Computed values

Crystal & Functional & Rigidity modulus [GPa] & E [GPa] \\
\hline
rock-salt LaO & r²SCAN & 66 & 170 \\
spinel Cr$_{2}$MnO$_{4}$ & r²SCAN & 65 & 176 \\